Calculations on La-substituted Pbca Hf₀.₅Zr₀.₅O₂ (antipolar orthorhombic), La/(all cations) = 6.25%, compensating O vacancy site fraction = 1.56% (clamped to the polar phase's (111) plane at +2% biaxial strain, in its own lowest orientation, one quasi-random Hf15Zr15La2O63 cell) with r2SCAN (remark: not checked against measurements) yield a total energy difference with respect to the Pca2_1 ferroelectric film of -8.9 meV per formula unit.